Formula & Symmetry & Functional & Formation energy per atom [eV per atom] \\
\hline
In5P18 & P3m1 & r²SCAN+rVV10 & -0.02 \\